LaLiO2 [P2_1/c, no. 14]
functional: r2SCAN
rms vibrational amplitude of lithium along a single axis at T = 298 K: 0.120 Å
rms vibrational amplitude of lanthanum along a single axis at T = 298 K: 0.070 Å
rms vibrational amplitude of oxygen along a single axis at T = 298 K: 0.086 Å

orthorhombic yttrium cobaltite, T = 300 K
functional: r2SCAN+U
κL,a: 11 W m-1 K-1
phonon thermal conductivity along b: 11 W m-1 K-1
lattice thermal conductivity along the c axis: 11 W m-1 K-1

RuRhF6 [R-3, no. 148], T = 600 K
functional: r2SCAN
lattice heat conductivity: 9.1 W m-1 K-1
isotopically pure lattice thermal conductivity: 9.2 W m-1 K-1
lattice thermal conductivity κL for 100 nm grains: 7.1 W m-1 K-1
thermal diffusivity α (lattice only): 2.8 mm²/s
CV/V: 3.25 MJ/(m³ K)
heat-capacity-weighted relative anharmonic linewidth (% of phonon frequency): 4.1

SrCaZr2O6 [Cmmm], electrons
functional: r2SCAN + spin-orbit coupling
Seebeck coefficient at 600 K and a carrier concentration of 1e+18 cm⁻³: -596 uV/K
Seebeck coefficient at 600 K and a carrier concentration of 1e+19 cm⁻³: -399 uV/K
Seebeck coefficient at 600 K and a carrier concentration of 1e+20 cm⁻³: -212 uV/K
Seebeck coefficient at 600 K and a carrier concentration of 1e+21 cm⁻³: -71 uV/K

TiLaSbO6 [P312, no. 149]
functional: r2SCAN
specific heat cv at 298 K: 0.420 kJ/(kg K)

SnCs2S3 [C2/m, no. 12], T = 300 K
functional: r2SCAN+rVV10
phonon frequency below which 50% of the heat is carried: 24 cm^-1
phonon frequency below which 90% of the heat is carried: 70 cm^-1

AlGa2Te3 [C2/m, no. 12]
functional: r2SCAN+rVV10 and r2SCAN
electron Fröhlich parameter αe: 0.276
binding energy of the electron polaron: 7.0 meV
electron-polaron mass m_pol: 0.26 mₑ
mean polar LO phonon energy: 25 meV

SnSr2O2Se2 [C2/m, no. 12]
functional: r2SCAN
upper limit of the phonon spectrum: 641 cm^-1
highest zone-center longitudinal optical phonon frequency: 641 cm^-1
phonon band center: 206 cm^-1
θD (from mean phonon frequency): 395 K
width of the widest forbidden frequency range between phonon bands: 111 cm^-1
vibrational zero-point energy: 38.3 meV per atom